DFT results

Within transition-state theory on optB88-vdW//r2SCAN+rVV10, the reaction O-H* + Zr(NMe2)4 → O-Zr(NMe2)3* + HNMe2 (Zr(NMe2)4 = tetrakis(dimethylamido)zirconium) at a full inhibitor layer of acetylacetone (enol) (bound by Hacac + OH* → C5H7O2* + H2O; 3.0 per nm²) on hydroxylated monoclinic ZrO<sub>2</sub>(-111) with 4.5 bridging OH nm⁻² (1.33 nm² surface unit cell, gas-phase pressure of 10 Pa) (remark: not checked against measurements; the inhibitors move aside, over an unknown barrier; with estimated vibrations) is found to have a log10 of the net rate per site in s⁻¹, ignoring competing reactions (150 °C) of -31.7, a log10 of the net rate per site in s⁻¹, ignoring competing reactions (250 °C) of -27.1 and a log10 of the net rate per site in s⁻¹, ignoring competing reactions (350 °C) of -23.9.
The reaction Hf(NMe2)4 → C8H23HfN4* + H* (by C-H scission; Hf(NMe2)4 = tetrakis(dimethylamido)hafnium) at a full inhibitor layer of phenol (bound by phenol → C6H5O* + ½ H2; 2.5 per nm²), less one molecule per cell, on bare (0001) face of ruthenium (1.57 nm² surface unit cell, gas-phase pressure of 10 Pa) was studied in transition-state theory on r2SCAN+rVV10 (remark: not checked against measurements; an unconfirmed saddle; assumes that the H is carried off; with estimated vibrations), where its log10 of the net rate per site in s⁻¹, ignoring competing reactions (150 °C) equals 1.3, its log10 of the net rate per site in s⁻¹, ignoring competing reactions (250 °C) equals -0.2 and its log10 of the net rate per site in s⁻¹, ignoring competing reactions (350 °C) equals -1.2.
Within transition-state theory on ωB97M-V//r2SCAN+rVV10, the reaction Ru(tmm)(CO)3 → Ru(tmm)(CO)2* + CO (Ru(tmm)(CO)3 = tricarbonyl(trimethylenemethane)ruthenium) at a full inhibitor layer of octylphosphonic acid (bound by OctPO3H2 + NH2* → PC8H18O3* + NH3; 4.3 per nm²), less one molecule per cell, on amorphous Si3N4 with 4.3 NH2 and 4.3 NH per nm² (1.16 nm² cell, gas at 10 Pa) (remark: not checked against measurements; a lower path may exist; a structure isn't fully relaxed; energies may be too low, as the slab itself rearranged; from a constrained structure, not a true saddle; its edge-sharing tetrahedra may be unusually reactive; one patch of a glass that a learned potential made; the final products' energy is unknown; the reference layer relaxed to a lower form; the slab has a lower form; with estimated vibrations) is found to have a log10 of the net rate per site in s⁻¹, ignoring competing reactions (150 °C) of -69.8, a log10 of the net rate per site in s⁻¹, ignoring competing reactions (250 °C) of -56.5 and a log10 of the net rate per site in s⁻¹, ignoring competing reactions (350 °C) of -47.4.
Within transition-state theory on optB88-vdW//r2SCAN+rVV10, the reaction O-[C4H12NSi]* + MoO2(acac)2 → O-MoO(acac)2(O[C4H12NSi])* (MoO2(acac)2 = bis(acetylacetonato)dioxomolybdenum) at a full inhibitor layer of bis(dimethylamino)dimethylsilane (bound by SiMe2(NMe2)2 + H* → SiC4H12N* + C2H7N; 1.8 per nm²) on a-Al<sub>2</sub>O<sub>3</sub> (7.2 OH/nm²) (1.11 nm² surface unit cell, gas-phase pressure of 10 Pa) (remark: not checked against measurements; crowded by its periodic images; one patch of a glass that a learned potential made; the slab has a lower form; with estimated vibrations) is found to have a log10 of the net rate per site in s⁻¹, ignoring competing reactions (150 °C) of -23.3, a log10 of the net rate per site in s⁻¹, ignoring competing reactions (250 °C) of -19.7 and a log10 of the net rate per site in s⁻¹, ignoring competing reactions (350 °C) of -17.3.
Within transition-state theory on ωB97M-V//r2SCAN+rVV10, the reaction O-H* + Mo(MeCp)(CO)2(NO) → O-Mo(CO)2(NO)* + MeCpH (Mo(MeCp)(CO)2(NO) = dicarbonyl(methylcyclopentadienyl)(nitrosyl)molybdenum) at a full inhibitor layer of (dimethylamino)trimethylsilane (bound by SiMe3(NMe2) + H* → SiC3H9* + C2H7N; 2.8 per nm²) on a-SiO<sub>2</sub> (4.1 OH/nm²) (1.45 nm² surface unit cell, gas-phase pressure of 10 Pa) (remark: not checked against measurements; a higher saddle may lie on the way; a structure isn't fully relaxed; from a constrained structure, not a true saddle; one patch of a glass that a learned potential made; the slab has a lower form; with estimated vibrations) is found to have a log10 of the net rate per site in s⁻¹, ignoring competing reactions (150 °C) of -39.5, a log10 of the net rate per site in s⁻¹, ignoring competing reactions (250 °C) of -32.2 and a log10 of the net rate per site in s⁻¹, ignoring competing reactions (350 °C) of -27.2.
The reaction O-H* + MoCl5 → O-MoCl4* + HCl at a full inhibitor layer of butanethiol (bound by BuSH + OH* → C4H9S* + H2O; 5.8 per nm²) on hydroxylated hexagonal La<sub>2</sub>O<sub>3</sub>(0001) (10.0 OH/nm²) (1.20 nm² surface unit cell, gas-phase pressure of 10 Pa) was studied in transition-state theory on HSE06-D3(BJ)//r2SCAN+rVV10 (remark: not checked against measurements; from a constrained structure, not a true saddle; its electronic state is in doubt; the final products' energy is unknown; the slab has a lower form; the surface has many forms, and lower ones may exist; with estimated vibrations), where its log10 of the net rate per site in s⁻¹, ignoring competing reactions (250 °C) equals -37.6, its log10 of the net rate per site in s⁻¹, ignoring competing reactions (400 °C) equals -29.6 and its log10 of the net rate per site in s⁻¹, ignoring competing reactions (550 °C) equals -24.4.
The reaction Mo(CO)6 → Mo(CO)5* + CO* at a full inhibitor layer of benzotriazole (bound by benzotriazole → C6H4N3* + ½ H2; 5.0 per nm²), less one molecule per cell, on bare TiN(100) surface (1.78 nm² surface unit cell, gas-phase pressure of 10 Pa) was studied in transition-state theory on optB88-vdW//r2SCAN+rVV10 (remark: not checked against measurements; a higher saddle may lie on the way; a structure isn't fully relaxed; with estimated vibrations), where its log10 of the net rate per site in s⁻¹, ignoring competing reactions (150 °C) equals -39.1, its log10 of the net rate per site in s⁻¹, ignoring competing reactions (250 °C) equals -32.0 and its log10 of the net rate per site in s⁻¹, ignoring competing reactions (350 °C) equals -27.9.
The reaction [C4H9S]* + Ru(tmm)(CO)3 → [C4H9S]Ru(tmm)(CO)2* + CO (Ru(tmm)(CO)3 = tricarbonyl(trimethylenemethane)ruthenium) at a full inhibitor layer of butanethiol (bound by BuSH → C4H9S* + H*; 2.5 per nm²) on bare TiC(100) surface (1.21 nm² surface unit cell, gas-phase pressure of 10 Pa) was studied in transition-state theory on optB88-vdW//r2SCAN+rVV10 (remark: not checked against measurements; a spectator ligand has slipped on or left its metal; from a constrained structure, not a true saddle; with estimated vibrations), where its log10 of the net rate per site in s⁻¹, ignoring competing reactions (150 °C) equals -15.0, its log10 of the net rate per site in s⁻¹, ignoring competing reactions (250 °C) equals -12.7 and its log10 of the net rate per site in s⁻¹, ignoring competing reactions (350 °C) equals -11.1.
The reaction PH2(tBu) → PH(tBu)* + H* (PH2(tBu) = (tert-butyl)phosphine) on clean Ge(100)-p(2×2) with buckled dimers (1.28 nm² surface unit cell, gas-phase pressure of 10 Pa) was studied in transition-state theory on rev-vdW-DF2//r2SCAN+rVV10 (remark: this method missed its lab check on sticking probabilities; a lower path may exist; the product can fall back, so it assumes a further step that takes 1 s), where its log10 of the net rate per site in s⁻¹, ignoring competing reactions (150 °C) equals 1.4, its log10 of the net rate per site in s⁻¹, ignoring competing reactions (250 °C) equals -0.6, its log10 of the net rate per site in s⁻¹, ignoring competing reactions (350 °C) equals -2.6 and its log10 of the net rate per site in s⁻¹, ignoring competing reactions (450 °C) equals -4.1.
Within transition-state theory on r2SCAN+rVV10, the reaction HfCl4 → HfCl3* + Cl* at a full inhibitor layer of (3-aminopropyl)triethoxysilane (bound by APTES → SiC7H18NO2* + C2H5O*; 1.3 per nm²) on bare (110) face of tungsten (1.48 nm² surface unit cell, gas-phase pressure of 10 Pa) (remark: not checked against measurements; from a constrained structure, not a true saddle; the inhibitors move aside, over an unknown barrier; the product can fall back, so it assumes a further step that takes 1 s; the reference layer relaxed to a lower form; the top may be a constrained point on the way into the layer; with estimated vibrations) is found to have a log10 of the net rate per site in s⁻¹, ignoring competing reactions (150 °C) of -0.3, a log10 of the net rate per site in s⁻¹, ignoring competing reactions (250 °C) of -0.5 and a log10 of the net rate per site in s⁻¹, ignoring competing reactions (350 °C) of -1.4.
Within transition-state theory on HSE06-D3(BJ)//r2SCAN+rVV10, the reaction MoO2Br* + H2 → (MoO2Br·H2)* (with its H-H bond parted) on amorphous WO<sub>3</sub> with a surface OH density of 4.1 per nm², a proxy for native tungsten oxide, with the product of O-H* + MoO<sub>2</sub>Br<sub>2</sub> → O-MoO<sub>2</sub>Br* + HBr in place (1.46 nm² surface unit cell, gas-phase pressure of 10 Pa) (remark: not checked against measurements; a spin crossing wasn't calculated; one patch of a glass that a learned potential made; the path was followed in a higher electronic state; the product can fall back, so it assumes a further step that takes 1 s; with estimated vibrations) is found to have a log10 of the net rate per site in s⁻¹, ignoring competing reactions (150 °C) of -17.7, a log10 of the net rate per site in s⁻¹, ignoring competing reactions (250 °C) of -13.9, a log10 of the net rate per site in s⁻¹, ignoring competing reactions (350 °C) of -11.2 and a log10 of the net rate per site in s⁻¹, ignoring competing reactions (450 °C) of -9.3.
Within transition-state theory on r2SCAN+rVV10, the reaction HfCp(OMe)3 → Hf(C5H5)(OMe)2* + OMe* (HfCp(OMe)3 = (cyclopentadienyl)trimethoxohafnium) on clean c-TaN(100), distorted (1.54 nm² surface unit cell, gas-phase pressure of 10 Pa) (remark: this method missed its lab check on sticking probabilities; a structure isn't fully relaxed; the ideal slab's distortion is peculiar to this cell; the product can fall back, so it assumes a further step that takes 1 s; with estimated vibrations) is found to have a log10 of the net rate per site in s⁻¹, ignoring competing reactions (150 °C) of -11.0, a log10 of the net rate per site in s⁻¹, ignoring competing reactions (250 °C) of -9.0, a log10 of the net rate per site in s⁻¹, ignoring competing reactions (350 °C) of -7.7 and a log10 of the net rate per site in s⁻¹, ignoring competing reactions (450 °C) of -6.7.
The reaction C6H11O* + H2 → C6H12O + H* at a full inhibitor layer of 3-hexyne (bound by hexyne + H* → C6H11*; 2.7 per nm²) on amorphous MoO3 with 4.1 OH per nm² (a model of molybdenum's native oxide) (1.46 nm² cell, gas at 10 Pa) was studied in transition-state theory on r2SCAN+rVV10 (remark: this method missed its lab check on layers' densities and losses; one patch of a glass that a learned potential made; the loss may only thin the layer; with estimated vibrations), where its log10 of the net rate per site in s⁻¹, ignoring competing reactions (150 °C) equals -22.1, its log10 of the net rate per site in s⁻¹, ignoring competing reactions (250 °C) equals -17.2, its log10 of the net rate per site in s⁻¹, ignoring competing reactions (350 °C) equals -13.9 and its log10 of the net rate per site in s⁻¹, ignoring competing reactions (450 °C) equals -11.5.
Within transition-state theory on HSE06-D3(BJ)//r2SCAN+rVV10, the reaction O-H* + Ru(tmm)(CO)3 → O-Ru(CO)3(tmm·H)* (Ru(tmm)(CO)3 = tricarbonyl(trimethylenemethane)ruthenium) at a full inhibitor layer of 3-hexyne (bound by hexyne + H* → C6H11*; 2.8 per nm²), less one molecule per cell, on (0001) surface of wurtzite CoO bearing 5.7 bridging OH groups per square nanometre, representing cobalt native oxide (1.40 nm² surface unit cell, gas-phase pressure of 10 Pa) (remark: not checked against measurements; the product can fall back, so it assumes a further step that takes 1 s; with estimated vibrations) is found to have a log10 of the net rate per site in s⁻¹, ignoring competing reactions (150 °C) of -19.2, a log10 of the net rate per site in s⁻¹, ignoring competing reactions (250 °C) of -18.2 and a log10 of the net rate per site in s⁻¹, ignoring competing reactions (350 °C) of -17.5.
The reaction CH3O3S* + H2 → MeSO3H + H* at a full inhibitor layer of methanesulfonic acid (bound by MeSO3H → CH3SO3* + ½ H2; 5.9 per nm²) on bare Mo(110) (1.54 nm² cell, gas at 10 Pa) was studied in transition-state theory on r2SCAN+rVV10 (remark: this method missed its lab check on layers' densities and losses; a higher saddle may lie on the way; an unconfirmed saddle; the loss may only thin the layer; with estimated vibrations), where its log10 of the net rate per site in s⁻¹, ignoring competing reactions (150 °C) equals -9.7, its log10 of the net rate per site in s⁻¹, ignoring competing reactions (250 °C) equals -6.3, its log10 of the net rate per site in s⁻¹, ignoring competing reactions (350 °C) equals -4.1 and its log10 of the net rate per site in s⁻¹, ignoring competing reactions (450 °C) equals -2.6.
Within transition-state theory on HSE06-D3(BJ)//r2SCAN+rVV10, the reaction O-H* + ZnEt2 → O-ZnEt* + C2H6 (ZnEt2 = diethylzinc) at a full inhibitor layer of aniline (bound by aniline + OH* → C6H6N* + H2O; 4.2 per nm²), less one molecule per cell, on a-HfO<sub>2</sub> (6.7 OH/nm²) (1.19 nm² surface unit cell, gas-phase pressure of 10 Pa) (remark: not checked against measurements; one patch of a glass that a learned potential made; with estimated vibrations) is found to have a log10 of the net rate per site in s⁻¹, ignoring competing reactions (150 °C) of 1.0, a log10 of the net rate per site in s⁻¹, ignoring competing reactions (250 °C) of 0.6 and a log10 of the net rate per site in s⁻¹, ignoring competing reactions (350 °C) of 0.3.
The reaction Mo(C6H6)* + H2 → Mo(H2)* + C6H6 (with the co-reactant's H-H bond parted) on amorphous TiO<sub>2</sub> surface model with OH at 4.1 nm⁻² and a bound Mo(C<sub>6</sub>H<sub>6</sub>) species produced from Mo(C<sub>6</sub>H<sub>6</sub>)<sub>2</sub> with loss of C<sub>6</sub>H<sub>6</sub> (1.46 nm² surface unit cell, gas-phase pressure of 10 Pa) was studied in transition-state theory on HSE06-D3(BJ)//r2SCAN+rVV10 (remark: not checked against measurements; a lower path may exist; a spin crossing wasn't calculated; one patch of a glass that a learned potential made; the adsorbed product is no minimum; the precursor's own reaction is doubtful), where its log10 of the net rate per site in s⁻¹, ignoring competing reactions (150 °C) equals -9.5, its log10 of the net rate per site in s⁻¹, ignoring competing reactions (250 °C) equals -7.1, its log10 of the net rate per site in s⁻¹, ignoring competing reactions (350 °C) equals -5.5 and its log10 of the net rate per site in s⁻¹, ignoring competing reactions (450 °C) equals -4.4.
The reaction MoCl5 → MoCl4* + Cl* at a full inhibitor layer of aniline (bound by aniline → C6H6N* + H*; 3.6 per nm²) on bare CoSi2(111), ending in a Si-Co-Si trilayer (1.10 nm² cell, gas at 10 Pa) was studied in transition-state theory on rev-vdW-DF2//r2SCAN+rVV10 (remark: not checked against measurements; an unconfirmed saddle; the adsorbed precursor is ionized, so this holds only at about one per cell; the product can fall back, so it assumes a further step that takes 1 s; with estimated vibrations), where its log10 of the net rate per site in s⁻¹, ignoring competing reactions (250 °C) equals -1.0, its log10 of the net rate per site in s⁻¹, ignoring competing reactions (400 °C) equals -4.0 and its log10 of the net rate per site in s⁻¹, ignoring competing reactions (550 °C) equals -5.9.
The reaction O-H* + Hf(NMe2)4 → O-Hf(NMe2)3* + HNMe2 (Hf(NMe2)4 = tetrakis(dimethylamido)hafnium) at a full inhibitor layer of pyridine (bound by pyridine → pyridine*; 1.9 per nm²), less one molecule per cell, on OH-terminated disordered RuO<sub>2</sub> layer on Ru(0001) at 3.8 OH/nm², modelling native ruthenium oxide (1.57 nm² surface unit cell, gas-phase pressure of 10 Pa) was studied in transition-state theory on optB88-vdW//r2SCAN+rVV10 (remark: not checked against measurements; from a constrained structure, not a true saddle; its electronic state is in doubt; one patch of a glass that a learned potential made; with estimated vibrations), where its log10 of the net rate per site in s⁻¹, ignoring competing reactions (150 °C) equals 4.1, its log10 of the net rate per site in s⁻¹, ignoring competing reactions (250 °C) equals 4.1 and its log10 of the net rate per site in s⁻¹, ignoring competing reactions (350 °C) equals 4.0.
Within transition-state theory on optB88-vdW//r2SCAN+rVV10, the reaction [C7H8N]* + HfCl4 → Cl* + [C7H8N]HfCl3 at a full inhibitor layer of p-toluidine (bound by toluidine → C7H8N* + ½ H2; 4.0 per nm²) on bare (111) face of copper (1.48 nm² surface unit cell, gas-phase pressure of 10 Pa) (remark: not checked against measurements; from a constrained structure, not a true saddle; the separated products may be too high; the top may be a constrained point on the way into the layer; with estimated vibrations) is found to have a log10 of the net rate per site in s⁻¹, ignoring competing reactions (150 °C) of -2.4, a log10 of the net rate per site in s⁻¹, ignoring competing reactions (250 °C) of -2.1 and a log10 of the net rate per site in s⁻¹, ignoring competing reactions (350 °C) of -1.8.
The reaction Ru(dmbd)(CO)3 → Ru(dmbd)(CO)2* + CO (Ru(dmbd)(CO)3 = tricarbonyl(2,3-dimethylbutadiene)ruthenium) on H-terminated 4H-SiC(0001) (one H per surface Si atom) (0.98 nm² surface unit cell, gas-phase pressure of 10 Pa) was studied in transition-state theory on HSE06-D3(BJ)//r2SCAN+rVV10 (remark: r2SCAN+rVV10 missed its lab check on sticking probabilities; on the hexagonally stacked one of this polytype's two terraces), where its log10 of the net rate per site in s⁻¹, ignoring competing reactions (150 °C) equals -13.8, its log10 of the net rate per site in s⁻¹, ignoring competing reactions (250 °C) equals -11.2, its log10 of the net rate per site in s⁻¹, ignoring competing reactions (350 °C) equals -9.4 and its log10 of the net rate per site in s⁻¹, ignoring competing reactions (450 °C) equals -8.0.
The reaction Ru(dmbd)(CO)3 → Ru(dmbd)(CO)2* + CO* (Ru(dmbd)(CO)3 = tricarbonyl(2,3-dimethylbutadiene)ruthenium) on clean NiSi(010) (Pnma setting, b the shortest axis) (1.13 nm² surface unit cell, gas-phase pressure of 10 Pa) was studied in transition-state theory on optB88-vdW//r2SCAN+rVV10 (remark: r2SCAN+rVV10 missed its lab check on sticking probabilities; a lower, reacted state exists; includes a rearrangement of the surface; the product can fall back, so it assumes a further step that takes 1 s; the slab has a lower form), where its log10 of the net rate per site in s⁻¹, ignoring competing reactions (150 °C) equals 4.1, its log10 of the net rate per site in s⁻¹, ignoring competing reactions (250 °C) equals 3.7, its log10 of the net rate per site in s⁻¹, ignoring competing reactions (350 °C) equals 1.1 and its log10 of the net rate per site in s⁻¹, ignoring competing reactions (450 °C) equals -1.1.